formula  case  method  remark  σ_2D along the armchair direction (tensile > 0) [N/m]  zigzag-direction 2D stress (positive in tension) [N/m]
monolayer GeSe in the SnS structure  under -2% uniaxial strain along the zigzag direction, armchair lattice constant fixed, relaxed from a polar initial structure  DFT-PBEsol  not checked against measurements  -0.53  -1.25
monolayer SnTe in the SnS structure  initially polar structure relaxed at +2% armchair strain and fixed zigzag cell length  DFT (r2SCAN)  not checked against measurements  0.30  0.29
an SnS-type monolayer of GeS  at -2% strain along the zigzag axis with the other axis held, relaxed from a polar start  r2SCAN+rVV10  not checked against measurements  -0.41  -1.17
monolayer SnSe in the SnS structure  biaxial strain of +1%, optimized from a polar starting geometry  DFT (LDA)  not checked against measurements  0.65  0.78
SnS-type monolayer SnS  biaxial strain of +4%, optimized from a polar starting geometry  DFT (LDA)  not checked against measurements  1.58  2.31